Calculated properties

According to transition-state theory on r²SCAN+rVV10, the reaction [C6H6N]* + ZrCl4 → Cl* + [C6H6N]ZrCl3* at a full inhibitor layer of aniline (bound by aniline → C6H6N* + ½ H2; 2.7 per nm²) on bare W(110) slab (1.48 nm² cell, gas at 10 Pa) (remark: not checked against measurements; from a constrained structure, not a true saddle; the product can fall back, so it assumes a further step that takes 1 s; with estimated vibrations) has a log10 of the net rate per site in s⁻¹ at 150 °C, ignoring competing reactions of 1.7, a log10 of the net rate per site in s⁻¹ at 250 °C, ignoring competing reactions of -1.3 and a log10 of the net rate per site in s⁻¹ at 350 °C, ignoring competing reactions of -3.3.
According to transition-state theory on optB88-vdW//r²SCAN+rVV10, the reaction O-[C3H9Si]* + AlHMe2 → O-AlHMe* + [C3H9Si]Me (AlHMe2 = hydridodimethylaluminium) at a full inhibitor layer of (dimethylamino)trimethylsilane (bound by SiMe3(NMe2) + H* → SiC3H9* + C2H7N; 0.7 per nm²) on methylated amorphous SiO2 (a model of SiOCH), with 2.8 Si-CH3 and 1.4 OH per nm² (1.45 nm² cell, gas at 10 Pa) (remark: not checked against measurements; one patch of a glass that a learned potential made; the slab may have a lower form; with estimated vibrations) has a log10 of the net rate per site in s⁻¹ at 150 °C, ignoring competing reactions of -8.8, a log10 of the net rate per site in s⁻¹ at 250 °C, ignoring competing reactions of -7.7 and a log10 of the net rate per site in s⁻¹ at 350 °C, ignoring competing reactions of -6.8.